Simulation summary

| compound | symmetry | case | theory | remark | result |
|---|---|---|---|---|---|
| NbFePd14 | P4/mmm, no. 123 | Co_Pd defect (site 4 of 5), site fraction 1/28 | PBEsol | - | DOS within ~0.4 eV of EF 1.003 states/eV per atom; spin polarization ratio near the Fermi energy -14.13 %; total spin magnetic moment of the cell 10.63 μ_B; largest local magnetic moment (spin contribution) 3.251 μ_B |
| TaZn3 | P4/mmm, no. 123 | Al_Zn defect (next to 4 Ta and 8 Zn), site fraction 1/24 | HISS | - | DOS within ~0.4 eV of EF 0.206 states/eV per atom |
| CoPd7 | Fm-3m, no. 225 | neutral H_i defect, 32-atom host supercell | r²SCAN | doubtful | DOS within ~0.4 eV of EF 0.927 states/eV per atom; spin polarization ratio near the Fermi energy -41.94 %; total spin magnetic moment of the cell 19.32 μ_B |
| AgIn2 | Fm-3m, no. 225 | neutral Va_Ag defect, 24-atom host supercell | PBEsol | doubtful | DOS within ~0.4 eV of EF 0.364 states/eV per atom |